Calculated properties

| Crystal | Space group | Method | E$_{form}$ [eV/atom] |
|---|---|---|---|
| Ga1 Ti3 | I4/mmm | DFT (r2SCAN) | -0.35 |